Computed values

Task: estimate the HISS result for defect complex of an oxygen vacancy and an added nitrogen atom near the a-HfO2/a-InGa3Zn2O8 heterointerface (0.2 Å into the a-HfO2 from interface 1) (remark: one site in one model; includes a wider rearrangement of the stack; the same calculation in HSE06 missed its lab check).
Answer: transition level above valence band of amorphous InGa3Zn2O8 (+5/+4) 2.32 eV

Q: What does TASK give for Zn on Al's site near the interface of amorphous Al2O3 on amorphous InGa3Zn2O8 (2.0 Å into the amorphous Al2O3 from interface 2, at a site bonded to 4 O) (remark: one site in one model; involves a charge at which the stack's own anions bond to each other; not converged with the cell's size; the same calculation in HSE06 missed its lab check)?
A: The transition level above valence band of amorphous InGa3Zn2O8 (+1/-1) is 0.38 eV.